Ga4AlPSb4 (R3m, rhombohedral), (11-20) surface, 6.4 Å thick layer
functional: r²SCAN
ionization potential: 5.04 eV

B4PAs2Sb (Cm), (010) surface, 6.8 Å film
functional: HSE06
ionization potential: 5.78 eV

ordered MoS1.5Te0.5, 2D sheet
functional: r²SCAN
remark: doubtful
ionization potential: 6.15 eV

RbNaPb2As2 (P3m1, trigonal), (11-20) surface, 10.7 Å thick layer
functional: HISS
ionization potential: 3.80 eV

InGaTe3 (P21/c, monoclinic), (001) surface, 22.1 Å thick layer
functional: PBEsol
ionization potential: 4.99 eV

CuIrS2 (C2/m, monoclinic), (100) surface, 17.5 Å thick layer
functional: r²SCAN
ionization potential: 4.16 eV

Mg2Zn3SSe4 (R3m, rhombohedral), (11-20) surface, 8.0 Å thick layer
functional: HISS
ionization potential: 6.89 eV

InGaAlP3 (Cc, monoclinic), (010) surface, 11.9 Å thick layer
functional: r²SCAN+D3(BJ)
ionization potential: 5.54 eV

NaTlO2 (I41/amd, tetragonal), (101) surface, 4.3 Å thick layer
functional: WC
ionization potential: 4.53 eV

BaSr2CrF8 (P-1, triclinic), (110) surface, 10.6 Å thick layer
functional: MS1
ionization potential: 4.55 eV

Tl2HgGeTe4 (I-42m, tetragonal), (100) surface, 12.5 Å thick layer
functional: r²SCAN
ionization potential: 5.36 eV

InGa4AlSb6 (Cm, monoclinic), (010) surface, 13.1 Å thick layer
functional: HISS+SOC
ionization potential: 5.07 eV